Relaxed structures from a DFT study of NH3 adsorbed on Mo(321) precovered with 7.2 Br per nm²

They can include metastable forms and reference structures, such as a clean host or a free molecule. Learned potentials proposed many of the starting structures, and made any amorphous part.

A slab (Br8H3Mo66N), relaxed in rev-vdW-DF2 with the first 30 atoms held:
78
Lattice="9.9571 0 0 -1.9914 11.1768 0 0 0 25" pbc="T T F"
Mo 0 0 6
Mo 7.966 1.863 6
Mo 5.974 3.726 6
Mo 3.983 5.588 6
Mo 1.991 7.451 6
Mo 0 9.314 6
Mo 2.987 0.532 6.841
Mo 0.996 2.395 6.841
Mo 8.961 4.258 6.841
Mo 6.97 6.121 6.841
Mo 4.978 7.983 6.841
Mo 2.987 9.846 6.841
Mo 5.974 1.065 7.683
Mo 3.983 2.927 7.683
Mo 1.991 4.79 7.683
Mo 0 6.653 7.683
Mo 7.966 8.516 7.683
Mo 5.974 10.379 7.683
Mo 8.961 1.597 8.525
Mo 6.97 3.46 8.525
Mo 4.978 5.322 8.525
Mo 2.987 7.185 8.525
Mo 0.996 9.048 8.525
Mo -0.996 10.911 8.525
Mo 3.983 0.266 9.366
Mo 1.991 2.129 9.366
Mo 0 3.992 9.366
Mo 7.966 5.854 9.366
Mo 5.974 7.717 9.366
Mo 3.983 9.58 9.366
Mo 6.991 0.809 10.2
Mo 4.99 2.666 10.225
Mo 3 4.525 10.205
Mo 1.018 6.391 10.235
Mo -0.972 8.236 10.208
Mo 6.997 10.117 10.215
Mo 0.036 1.338 11.04
Mo 8.009 3.178 11.037
Mo 6.001 5.033 11.037
Mo 4.015 6.895 11.078
Mo 2.024 8.766 11.068
Mo 0.048 10.622 11.063
Mo 5 9.309 11.832
Mo 3.009 1.883 11.886
Mo 1.036 3.714 11.928
Mo 8.955 5.563 11.876
Mo 6.993 7.465 11.906
Mo 3.013 11.145 11.898
Mo 8.008 0.489 12.722
Mo 6.038 2.334 12.719
Mo 1.993 6.041 12.745
Mo 7.995 9.861 12.712
Mo 4.014 4.218 12.832
Mo -0.02 7.93 12.793
Mo 7.015 4.8 13.444
Mo 1.067 1.085 13.474
Mo 5.006 6.665 13.451
Mo 1.043 10.463 13.485
Mo 8.966 2.913 13.559
Mo 2.988 8.497 13.566
Mo 4.066 1.569 14.324
Mo -0.048 5.243 14.34
Mo 7.954 7.24 14.276
Mo 5.902 9.089 14.289
Mo 4.057 10.874 14.263
Mo 1.906 3.454 14.416
Br 0.939 8.633 15.307
Br 4.278 3.958 15.527
N 8.553 2.219 15.704
H 8.777 1.223 15.809
Br 4.254 7.568 15.844
Br 1.772 1.257 16.047
H 7.562 2.325 15.953
Br 7.629 5.317 16.052
Br 7.564 8.994 16.284
H 9.118 2.741 16.385
Br 5.425 0.639 16.535
Br 1.134 4.829 16.593

A slab (Br8H3Mo66N), relaxed in rev-vdW-DF2 with the first 30 atoms held:
78
Lattice="9.9571 0 0 -1.9914 11.1768 0 0 0 25" pbc="T T F"
Mo 0 0 6
Mo 7.966 1.863 6
Mo 5.974 3.726 6
Mo 3.983 5.588 6
Mo 1.991 7.451 6
Mo 0 9.314 6
Mo 2.987 0.532 6.841
Mo 0.996 2.395 6.841
Mo 8.961 4.258 6.841
Mo 6.97 6.121 6.841
Mo 4.978 7.983 6.841
Mo 2.987 9.846 6.841
Mo 5.974 1.065 7.683
Mo 3.983 2.927 7.683
Mo 1.991 4.79 7.683
Mo 0 6.653 7.683
Mo 7.966 8.516 7.683
Mo 5.974 10.379 7.683
Mo 8.961 1.597 8.525
Mo 6.97 3.46 8.525
Mo 4.978 5.322 8.525
Mo 2.987 7.185 8.525
Mo 0.996 9.048 8.525
Mo -0.996 10.911 8.525
Mo 3.983 0.266 9.366
Mo 1.991 2.129 9.366
Mo 0 3.992 9.366
Mo 7.966 5.854 9.366
Mo 5.974 7.717 9.366
Mo 3.983 9.58 9.366
Mo 6.985 0.792 10.207
Mo 5.001 2.665 10.227
Mo 3.011 4.525 10.207
Mo 1.018 6.379 10.218
Mo -0.975 8.244 10.214
Mo 6.986 10.122 10.229
Mo 6.019 5.046 11.047
Mo 2.014 8.765 11.028
Mo 0.035 1.32 11.066
Mo 8.015 3.161 11.057
Mo 4.023 6.901 11.059
Mo 0.032 10.634 11.07
Mo 3.011 1.865 11.862
Mo 1.03 3.708 11.915
Mo -0.976 5.584 11.891
Mo 6.992 7.438 11.902
Mo 4.98 9.307 11.86
Mo 3.003 11.174 11.914
Mo 6.01 2.382 12.73
Mo 1.994 6.092 12.732
Mo 7.984 9.783 12.713
Mo 7.954 0.468 12.796
Mo 4.05 4.215 12.751
Mo -0.013 7.944 12.761
Mo 9.005 3.009 13.469
Mo 7.066 4.771 13.463
Mo 4.968 6.699 13.484
Mo 2.995 8.539 13.479
Mo 1.008 10.351 13.463
Mo 0.98 1.043 13.574
Mo 3.887 1.595 14.286
Mo 2.045 3.469 14.304
Mo 7.941 7.189 14.294
Mo 5.904 8.971 14.329
Mo 3.973 10.907 14.301
Mo 0.087 5.382 14.411
Br 8.878 1.166 15.274
Br 4.087 5.032 15.401
Br 2.247 0.048 15.829
H 0.783 7.785 15.774
Br 7.652 5.17 16.04
N 0.734 6.809 16.096
Br 3.782 8.904 16.083
Br 5.566 1.436 16.29
H 1.68 6.532 16.389
Br 7.505 8.733 16.388
Br 0.962 3.77 16.614
H 0.129 6.766 16.924

A slab (Br8H3Mo66N), relaxed in rev-vdW-DF2 with the first 30 atoms held:
78
Lattice="9.9571 0 0 -1.9914 11.1768 0 0 0 25" pbc="T T F"
Mo 0 0 6
Mo 7.966 1.863 6
Mo 5.974 3.726 6
Mo 3.983 5.588 6
Mo 1.991 7.451 6
Mo 0 9.314 6
Mo 2.987 0.532 6.841
Mo 0.996 2.395 6.841
Mo 8.961 4.258 6.841
Mo 6.97 6.121 6.841
Mo 4.978 7.983 6.841
Mo 2.987 9.846 6.841
Mo 5.974 1.065 7.683
Mo 3.983 2.927 7.683
Mo 1.991 4.79 7.683
Mo 0 6.653 7.683
Mo 7.966 8.516 7.683
Mo 5.974 10.379 7.683
Mo 8.961 1.597 8.525
Mo 6.97 3.46 8.525
Mo 4.978 5.322 8.525
Mo 2.987 7.185 8.525
Mo 0.996 9.048 8.525
Mo -0.996 10.911 8.525
Mo 3.983 0.266 9.366
Mo 1.991 2.129 9.366
Mo 0 3.992 9.366
Mo 7.966 5.854 9.366
Mo 5.974 7.717 9.366
Mo 3.983 9.58 9.366
Mo 6.988 0.787 10.21
Mo 4.995 2.667 10.226
Mo 3.013 4.523 10.194
Mo 1.018 6.388 10.222
Mo -0.979 8.242 10.215
Mo 6.988 10.117 10.236
Mo 6.018 5.049 11.037
Mo 4.037 6.902 11.049
Mo 2.015 8.768 11.027
Mo 0.028 1.31 11.071
Mo 8.011 3.155 11.059
Mo 0.027 10.626 11.074
Mo 4.99 0.002 11.902
Mo 2.99 1.881 11.875
Mo 1.026 3.685 11.879
Mo -0.973 5.58 11.898
Mo 7.014 7.441 11.925
Mo 4.97 9.301 11.871
Mo 5.996 2.385 12.714
Mo 2.061 6.071 12.661
Mo 7.972 9.764 12.745
Mo 7.932 0.463 12.804
Mo 4.038 4.217 12.767
Mo 0.021 7.959 12.82
Mo 3.017 8.538 13.443
Mo 1.009 10.381 13.443
Mo 8.992 2.949 13.49
Mo 7.052 4.798 13.455
Mo 4.996 6.674 13.487
Mo 0.974 1.065 13.569
Mo 0.074 5.249 14.217
Mo 3.905 1.583 14.257
Mo 3.943 10.946 14.304
Mo 1.976 3.552 14.386
Mo 7.891 7.186 14.419
Mo 5.912 8.927 14.352
Br 8.883 1.137 15.352
Br 4.028 5.008 15.439
Br 0.376 7.479 15.567
Br 2.245 0.033 15.848
Br 7.887 4.928 16.025
Br 3.717 8.956 16.044
Br 5.543 1.468 16.317
N 1.488 3.324 16.616
Br 7.193 8.588 16.57
H 0.527 2.99 16.751
H 2.118 2.629 17.038
H 1.594 4.201 17.134
